GeSb2S2Te2 (No. 160); r2SCAN0; computed Eg^dir: 0.445 eV
GdCuO2 (P63/mmc), -2% biaxial strain in the (0001) plane; r2SCAN; min. optical phonon freq. at Γ (imag. as negative): 29.27 cm-1
BaLaNi2Sb2 (No. 164); SevenNet-l3i5 (machine-learned potential); min. optical phonon freq. at Γ (imag. as negative): 60.87 cm-1
scheelite-type CaWO4; PBEsol; C44: 28.26 GPa; maximum phonon frequency at Γ (simulation cell): 902.9 cm-1; νH: 0.342; polycrystalline longitudinal elastic wave velocity vl: 4.395 km s⁻¹; polycrystalline transverse sound velocity: 2.151 km s⁻¹; elastic-constant Debye temperature TD: 307.2 K [experiment: C44 = 34 GPa (single crystal, 293 K), Poisson's ratio = 0.293 (tetragonal, 295 K, Hill average of measured adiabatic single-crystal elastic constants), longitudinal speed of sound = 4.553 km/s (tetragonal, 295 K, Hill average of single-crystal elastic constants), transverse speed of sound = 2.472 km/s (tetragonal, 293 K, Hill average of single-crystal elastic constants), Debye temperature = 349.5 K (tetragonal, 293 K, from elastic constants, Hill average of single-crystal elastic constants)]
NaCd2InBr6 (No. 146); r2SCAN+rVV10; direction-averaged hole mass mh (harmonic mean): 2.015 m_e
In2Ga2AlP5 (No. 119); PBEsol; direction-averaged hole mass mh (harmonic mean): 0.211 m_e; arithmetic mean of the Voigt and Reuss shear moduli: 41.38 GPa; isotropic Young's modulus in the Voigt–Reuss–Hill (VRH) scheme: 105.3 GPa; C11: 141.0 GPa; C12: 32.28 GPa
Ta2WSnS8 (No. 156); vdW-DF-cx (remark: doubtful: it includes the strain energy of another functional's geometry); formation energy: -0.85 eV per atom
ZnAlGaSe3Te (No. 1); PBEsol; static dielectric constant ε0: 10.7
BaAg2SiSeS3 (No. 8); PET-OMat-S+D3(BJ) (machine-learned potential); formation energy: -0.94 eV per atom
MgGaTlSe2Te2 (No. 5); PET-MAD-S 1.6 (machine-learned potential); min. optical phonon freq. at Γ (imag. as negative): 55.24 cm-1
Mg2InHf3Ir6 (No. 71); HSE06; average DOS within approximately ±0.4 eV of the Fermi level: 0.200 states/eV per atom
MgNb2Ir3 (No. 123); LDA (remark: doubtful: it includes the strain energy of another functional's geometry); formation energy: -0.46 eV per atom